Calculated properties

Task: estimate the PBE result for WC-type NbN(11-20) (8.8 Å film) (remark: doubtful: it includes the strain energy of another functional's geometry).
Answer: surface formation energy 2.9 J/m²

Q: What does LDA (VWN) give for the (110) surface of zinc-blende GaAs (F-43m) (8.0 Å film) (remark: doubtful: it includes the strain energy of another functional's geometry)?
A: The surface formation energy is 0.8 J/m².
When the (110) surface of GaAs (F-43m) is measured, the surface energy is 0.86 J/m² (zinc-blende, (110) face).

Task: estimate the PBEsol result for phenacite-type Ge3N4(0001) (4.6 Å film).
Answer: surface formation energy 2.2 J/m²

Task: estimate the LDA result for Al2CuCo(1 1 0) (P4/mmm, tetragonal) (6.1 Å film) (remark: doubtful: it includes the strain energy of another functional's geometry).
Answer: surface formation energy 2.1 J/m²

Q: What does LDA give for the (0001) surface of hcp Rh (P63/mmc) (4.3 Å film)?
A: The surface formation energy is 2.7 J/m².

Task: estimate the MACE-MPA-0 (machine-learned potential) result for BiNaS2(11-20) (R-3m, rhombohedral) (8.0 Å film).
Answer: surface formation energy 0.4 J/m²

Q: What does PBE+D3(BJ) give for the (010) surface of Al4P3As (Cm) (3.9 Å film) (remark: doubtful: it includes the strain energy of another functional's geometry)?
A: The surface formation energy is 0.9 J/m².

Task: estimate the PET-OMAD-S (machine-learned potential) result for the (110) surface of IrRh (Pmmm) (6.7 Å film).
Answer: surface formation energy 2.4 J/m²